Computed values

PBE0-D3(BJ)//ωB97X-D3(BJ) gives the gas-phase oxidative-addition pathway from Mo(CO)5 + CH3OH to MoH(CH3O)(CO)5 (remark: the same calculation in ωB97M-V missed its lab check on transition metals' reaction enthalpies) a reaction enthalpy ΔHr (298 K) of 29.4 kJ/mol. r2SCAN-D4//ωB97X-D3(BJ) gives the gas-phase reaction Si(OCH3)3(CH2CH2CH3) + cyclo[OSiH2OSiH2] → Si(OCH3)2(CH2CH2CH3)(OSiH2OSiH2OCH3) (second reactant: a molecular model of a siloxane ring of two Si; surface modeled: silica) (remark: not checked against measurements) a reaction enthalpy ΔHr (298 K) of -162.4 kJ/mol. PW6B95-D3(BJ)//ωB97X-D3(BJ) gives the gas-phase ligand exchange PtCl2(CO)2 + SiH(CH3)3 → PtHCl(CO)2 + SiCl(CH3)3 (remark: not checked against measurements) a reaction enthalpy ΔHr (298 K) of -88.6 kJ/mol. ωB97M-V//ωB97X-D3(BJ) predicts that the gas-phase abstraction Ru(C2H5)Cp(CO)2 + NH2 → Ru(CH3CH)Cp(CO)2 + NH3 (remark: this method missed its lab check on transition metals' reaction enthalpies) has a reaction enthalpy ΔHr (298 K) of -43.1 kJ/mol, a Gibbs free energy of reaction at 100 °C and 1 bar of -47.3 kJ/mol, a Gibbs free energy of reaction at 200 °C and 1 bar of -48.2 kJ/mol, a Gibbs free energy of reaction at 300 °C and 1 bar of -49.2 kJ/mol and a Gibbs free energy of reaction at 400 °C and 1 bar of -50.1 kJ/mol. ωB97M-V//PBE0-D3(BJ) gives the gas-phase reaction BH2N(C(CH3)(NCH(CH3)2))(CH(CH3)2) → BH2N(C(CH3)(NCHCH3))(CH(CH3)2) + CH3 (remark: not checked against measurements) a heat of reaction, ΔH, at 298 K of 324.5 kJ/mol. r2SCAN-D4//ωB97X-D3(BJ) gives the gas-phase ligand exchange Co(tmeda)Cl2 + Si2H6 → CoH(tmeda)Cl + SiH3SiH2Cl (tmeda: tetramethylethylenediamine) (remark: not checked against measurements) a reaction enthalpy ΔHr (298 K) of 94.2 kJ/mol. ωB97M-V//ωB97X-D3(BJ) gives the gas-phase oxidative-addition pathway from Ru(CO)3 + CH4 to RuH(CH3)(CO)3 (remark: this method missed its lab check on transition metals' reaction enthalpies) a reaction enthalpy ΔHr (298 K) of -68.4 kJ/mol, a Gibbs free energy of reaction at 100 °C and 1 bar of -15.6 kJ/mol, a Gibbs free energy of reaction at 200 °C and 1 bar of -1.4 kJ/mol, a Gibbs free energy of reaction at 300 °C and 1 bar of 12.6 kJ/mol and a Gibbs free energy of reaction at 400 °C and 1 bar of 26.3 kJ/mol. ωB97M-V//ωB97X-D3(BJ) predicts that the gas-phase oxidative-addition pathway from RuCl4 + NH3 to RuH(NH2)Cl4 (remark: this method missed its lab check on transition metals' reaction enthalpies; a ground state's spin is unsure; spin-contaminated; a species has a lower, rearranged form; a species is a high-lying triplet, not what would really form) has a reaction enthalpy ΔHr (298 K) of 184.0 kJ/mol, a Gibbs free energy of reaction at 100 °C and 1 bar of 232.9 kJ/mol, a Gibbs free energy of reaction at 200 °C and 1 bar of 245.2 kJ/mol, a Gibbs free energy of reaction at 300 °C and 1 bar of 257.0 kJ/mol and a Gibbs free energy of reaction at 400 °C and 1 bar of 268.4 kJ/mol. ωB97M-V//ωB97X-D3(BJ) predicts that the gas-phase reaction CH3CH2SH + cyclo[OSiH2OSiH2OSiH2OSiH2] → CH3CH2SSiH2OSiH2OSiH2OSiH2OH (second reactant: a molecular model of a siloxane ring of four Si; surface modeled: silica) (remark: not checked against measurements) has a reaction enthalpy ΔHr (298 K) of 39.5 kJ/mol, a Gibbs free energy of reaction at 100 °C and 1 bar of 101.2 kJ/mol, a Gibbs free energy of reaction at 200 °C and 1 bar of 118.7 kJ/mol, a Gibbs free energy of reaction at 300 °C and 1 bar of 136.1 kJ/mol and a Gibbs free energy of reaction at 400 °C and 1 bar of 153.4 kJ/mol. ωB97M-V//ωB97X-D3(BJ) predicts that the gas-phase protolysis CoCp(CO)2 + HCOOH → Co(HCOO)(CO)2 + CpH (remark: this method missed its lab check on transition metals' reaction enthalpies) has a reaction enthalpy ΔHr (298 K) of 46.1 kJ/mol, a Gibbs free energy of reaction at 100 °C and 1 bar of 32.4 kJ/mol, a Gibbs free energy of reaction at 200 °C and 1 bar of 29.0 kJ/mol, a Gibbs free energy of reaction at 300 °C and 1 bar of 25.6 kJ/mol and a Gibbs free energy of reaction at 400 °C and 1 bar of 22.2 kJ/mol. r2SCAN-D4//PBE0-D3(BJ) gives the gas-phase reaction GeH3(OH) → GeH2 + H2O (remark: not checked against measurements) a ΔrH(298 K) of 181.1 kJ/mol. CCSD(T)//PBE0-D3(BJ) predicts that the gas-phase reaction CH3CHCHCCH → CH3CCCCH + H2 (remark: not checked against measurements) has a heat of reaction, ΔH, at 298 K of 161.4 kJ/mol. ωB97M(2)//PBE0-D3(BJ) predicts that the gas-phase reaction Ta(NEt)(OiPr)3 → Ta(NEt)(OH)(OiPr)2 + propene (remark: not checked against measurements) has a ΔrH(298 K) of 77.5 kJ/mol. PBE0-D3(BJ) gives the gas-phase reaction Al(CH3)ClI → AlCl + CH3I (remark: not checked against measurements) a heat of reaction, ΔH, at 298 K of 264.3 kJ/mol and a molar reaction entropy at 298 K, 1 bar of 114 J/(mol K). ωB97M(2)//PBE0-D3(BJ) predicts that the gas-phase reaction Se(iBu)2 → SeH(iBu) + Me2C=CH2 (remark: not checked against measurements) has a ΔrH(298 K) of 78.6 kJ/mol. PBE0-D3(BJ)//ωB97X-D3(BJ) (ωB97X-V for some structures) gives the gas-phase oxidative addition MoCp(CO)(NO) + H2 → MoH2Cp(CO)(NO) (remark: the same calculation in ωB97M-V missed its lab check on transition metals' reaction enthalpies; a species has a lower, rearranged form; a species is a high-lying quintet, not what would really form) a reaction enthalpy ΔHr (298 K) of 182.9 kJ/mol.